| Compound | Space group | Theory | ΔE_f [eV per atom] |
|---|---|---|---|
| ScGaAlN3 | I4mm, No. 107 | PET-OMat-S (machine-learned potential) | -1.01 |